According to PBEsol on r2SCAN geometries, lanthanum in place of an copper atom in amorphous Cu$_{50}$Zr$_{50}$ (mean over sites) (remark: not checked against measurements; a learned potential made the glass; some hops differ from the host atom's; only 1 site gave a value; sites were chosen for an easy hop of the host's atom) has a binding energy to a neighbouring Cu vacancy (positive if they attract) of -0.19 eV.